Computed values

With HSE06 ΔSCF on r2SCAN geometries, we obtain for Pd$_{Ga}$ in monoclinic Ga$_{2}$O$_{3}$ (charge +1, on the Ga site with 6 O at 1.94 to 2.07 Å, atom: Ga with 6 O at 1.91 to 2.12 Å, 3.1 Å from the defect) (remark: such values missed their lab check, which had only other elements) a Ga 2p BE shift referenced to the same crystallographic site in the pristine host of 0.42 eV and a Ga 2p core-level shift with respect to the site-averaged pristine bulk value of 0.38 eV.
With PBEsol ΔSCF on HSE06 geometries, we obtain for a Ga atom (bonded to 1 H at 1.84 Å and 4 N at 1.97 to 2.04 Å; bonded to the added H; 4.2 Å into the Al0.25Ga0.75N from the interface at the Ga face (0001) of GaN) at interstitial H (charge -1; 4.8 Å into the Al0.25Ga0.75N from the interface at the Ga face (0001) of GaN) in a stack of Al$_{0.25}$Ga$_{0.75}$N grown pseudomorphically on GaN(0001) (remark: atoms' shifts narrowly missed their lab check; one small model of the interface; the alloy is an ordered stand-in; includes this model's interface dipole) a Ga 2p core-level shift relative to the mean binding energy inside defect-free GaN of -0.56 eV, an initial-state contribution to the Ga 2p core-level shift relative to the mean line position inside defect-free GaN of -0.59 eV and a total Ga 2p BE shift minus its initial-state part (ref. mean line inside defect-free GaN) of 0.03 eV.
With LAK ΔSCF on r2SCAN geometries, we obtain for a Ga atom (neighbours O at 1.83, 1.83, 1.87, 1.97 and 2.32 Å; nearest metal Ga at 2.93 Å) in amorphous indium-gallium oxide (1:2 In:Ga) (defect-free, melt-quenched sample 6) (remark: not checked against measurements; a learned potential made the glass) a gallium 2p core-level binding energy minus its mean value in the film without defects of 0.11 eV.
Calculations on a Ga atom (neighbours O at 1.95, 1.95, 1.97, 1.97 and 2.08 Å; H at 1.74 Å; nearest metal In at 2.78 Å; 1.74 Å from the defect) at an O vacancy holding one H (charge -1; as H on metal; the missing O was bonded to 2 In and 1 Ga; nearest metals Ga at 1.8 Å, In at 2.0 Å, In at 2.4 Å, In at 3.4 Å and In at 3.5 Å) in amorphous indium-gallium oxide (2:1 In:Ga) with r2SCAN ΔSCF (remark: not checked against measurements; a learned potential made the glass; it may ionize in a larger cell; metals trap two of the electrons, and in HSE06 such forms are almost never as stable as charge +1; includes a lasting rearrangement of the glass; without the cell's charged background, about 0.2 eV higher per unit of positive charge) yield a gallium 2p core-level binding energy minus its mean value in the film without defects of -0.30 eV.